Within r2SCAN with HSE06 band edges, crystalline NbTc on amorphous HfO2, with 7 interfacial O atoms per nm² (remark: a learned potential made the glass; doubtful) is found to have a hole barrier height of 3.626 eV. Within r2SCAN, crystalline Mo3ScN4 on amorphous HfO2 with 4.5 O/nm² between them (remark: a learned potential made the glass; this method failed its lab check) is found to have a metal gate effective work function of 5.195 eV. Within r2SCAN+rVV10, Pm-3n V3Ge(100) on F-43m AlSb(110) is found to have a minimum interfacial distance of 2.54 Å and an interfacial dipole of -0.72 eV. cubic Nb3Pt(100)/B3 BeTe(110) was studied in r2SCAN+rVV10 (remark: this method failed a lab check: work of separation), where its separation work equals 1.79 J/m2.